Within r2SCAN+U, Ni2MnGeO6 in R3 is found to have a maximum magnetic moment on an individual atom of 2.56 μ_B, a spontaneous magnetization of 0.12 T and an energy of the lowest non-ferromagnetic order relative to the ferromagnetic state of -42 meV per magnetic atom.
Y2CuO4 in I4/mmm was studied in r2SCAN+U, where its maximum magnetic moment on an individual atom equals 0.57 μ_B, its spontaneous magnetization equals 0.00 T and its energy of the lowest non-ferromagnetic order relative to the ferromagnetic state equals -171 meV per magnetic atom.
Y2AgNiO5 in Immm was studied in r2SCAN+U, where its maximum magnetic moment on an individual atom equals 1.63 μ_B, its spontaneous magnetization equals 0.00 T and its energy of the lowest non-ferromagnetic order relative to the ferromagnetic state equals -25 meV per magnetic atom.
Mg3RuO5 in C2/m was studied in r²SCAN (remark: the magnetic order is undecided), where its maximum magnetic moment on an individual atom equals 1.31 μ_B, its spontaneous magnetization equals 0.00 T and its absolute spin polarisation at the Fermi level equals 8 %.
Within r2SCAN+U, CuHgO2 in P4_12_12 is found to have a maximum magnetic moment on an individual atom of 0.62 μ_B, a spontaneous magnetization of 0.00 T and an energy of the lowest non-ferromagnetic order relative to the ferromagnetic state of -114 meV per magnetic atom.
Cu15O12(AsO4)2 in P-1 was studied in r²SCAN, where its maximum magnetic moment on an individual atom equals 0.59 μ_B, its spontaneous magnetization equals 0.00 T and its absolute spin polarisation at the Fermi level equals 0.00 %.
Within r2SCAN+U, CuFeIn2O5 in P-6m2 is found to have a maximum magnetic moment on an individual atom of 3.83 μ_B, a spontaneous magnetization of 0.00 T and an energy of the lowest non-ferromagnetic order relative to the ferromagnetic state of -194 meV per magnetic atom.
YMnTe3 in Cmcm was studied in r2SCAN+rVV10, where its maximum magnetic moment on an individual atom equals 4.10 μ_B, its spontaneous magnetization equals 0.34 T, its absolute spin polarisation at the Fermi level equals 86 % and its energy of the lowest non-ferromagnetic order relative to the ferromagnetic state equals 52 meV per magnetic atom.
DyNiPtO4 in P-1 was studied in r2SCAN+U (remark: 4f moments left out), where its maximum magnetic moment on an individual atom equals 0.99 μ_B, its spontaneous magnetization equals 0.00 T and its energy of the lowest non-ferromagnetic order relative to the ferromagnetic state equals -61.5 meV per magnetic atom.
Ti2Nb7WSe14S2 in P-6m2 was studied in r2SCAN+rVV10 (remark: the magnetic order is undecided), where its maximum magnetic moment on an individual atom equals 0.74 μ_B, its spontaneous magnetization equals 0.04 T, its absolute spin polarisation at the Fermi level equals 40 % and its energy of the lowest non-ferromagnetic order relative to the ferromagnetic state equals 2 meV per magnetic atom.
Within r2SCAN+rVV10, YNbPd2Se5 in Amm2 is found to have a maximum magnetic moment on an individual atom of 0.49 μ_B, a spontaneous magnetization of 0.00 T, an absolute spin polarisation at the Fermi level of 0.00 % and an energy of the lowest non-ferromagnetic order relative to the ferromagnetic state of -5 meV per magnetic atom.
Li2AuF6 in P4_2/mnm was studied in r²SCAN, where its maximum magnetic moment on an individual atom equals 0.40 μ_B, its spontaneous magnetization equals 0.00 T and its energy of the lowest non-ferromagnetic order relative to the ferromagnetic state equals -28 meV per magnetic atom.
alpha-V4As3 in Cmcm was studied in r²SCAN, where its maximum magnetic moment on an individual atom equals 1.49 μ_B, its spontaneous magnetization equals 0.00 T and its absolute spin polarisation at the Fermi level equals 0.00 %.
Within r2SCAN+U+rVV10, CoSnWO6 in P-31c (remark: the magnetic order is undecided) is found to have a maximum magnetic moment on an individual atom of 2.61 μ_B, a spontaneous magnetization of 0.35 T and an energy of the lowest non-ferromagnetic order relative to the ferromagnetic state of 0.0 meV per magnetic atom.
Within r²SCAN, Ti2Fe3Ga in P6_3/mmc is found to have a maximum magnetic moment on an individual atom of 2.23 μ_B, a spontaneous magnetization of 0.53 T and an absolute spin polarisation at the Fermi level of 7 %.
KMnTe2 in I-4m2 was studied in r²SCAN, where its maximum magnetic moment on an individual atom equals 4.15 μ_B, its spontaneous magnetization equals 0.35 T, its absolute spin polarisation at the Fermi level equals 100 % and its energy of the lowest non-ferromagnetic order relative to the ferromagnetic state equals 33 meV per magnetic atom.
Within r²SCAN, Ni11Ir in P-3m1 (remark: the magnetic order is undecided) is found to have a maximum magnetic moment on an individual atom of 0.87 μ_B, a spontaneous magnetization of 0.78 T, an absolute spin polarisation at the Fermi level of 69 % and an energy of the lowest non-ferromagnetic order relative to the ferromagnetic state of 4 meV per magnetic atom.
SrMn3HfN5 in Cmcm was studied in r²SCAN, where its maximum magnetic moment on an individual atom equals 3.20 μ_B and its energy of the lowest non-ferromagnetic order relative to the ferromagnetic state equals -195.7 meV per magnetic atom.
Within r2SCAN+U+rVV10, MnSnVO6 in P2_1/c is found to have a maximum magnetic moment on an individual atom of 3.32 μ_B, a spontaneous magnetization of 0.49 T and an energy of the lowest non-ferromagnetic order relative to the ferromagnetic state of 2 meV per magnetic atom.
CuV8O20 in Amm2 was studied in r²SCAN (remark: the magnetic order is undecided), where its maximum magnetic moment on an individual atom equals 0.19 μ_B, its spontaneous magnetization equals 0.03 T, its absolute spin polarisation at the Fermi level equals 96 % and its energy of the lowest non-ferromagnetic order relative to the ferromagnetic state equals 0.5 meV per magnetic atom.
NiSi2O5 in Pbcn was studied in r2SCAN+U, where its maximum magnetic moment on an individual atom equals 1.71 μ_B, its spontaneous magnetization equals 0.00 T and its energy of the lowest non-ferromagnetic order relative to the ferromagnetic state equals -2 meV per magnetic atom.
Within r2SCAN+U, NiPtGeO5 in Pc (remark: the magnetic order is undecided) is found to have a maximum magnetic moment on an individual atom of 1.48 μ_B and a spontaneous magnetization of 0.00 T.
SrCu3O3 in I-4m2 was studied in r²SCAN, where its maximum magnetic moment on an individual atom equals 0.24 μ_B, its spontaneous magnetization equals 0.00 T, its absolute spin polarisation at the Fermi level equals 0.00 % and its energy of the lowest non-ferromagnetic order relative to the ferromagnetic state equals -13 meV per magnetic atom.
BaSrYCu4O8 in Amm2 was studied in r²SCAN, where its maximum magnetic moment on an individual atom equals 0.47 μ_B, its spontaneous magnetization equals 0.00 T, its absolute spin polarisation at the Fermi level equals 0.00 % and its energy of the lowest non-ferromagnetic order relative to the ferromagnetic state equals -37 meV per magnetic atom.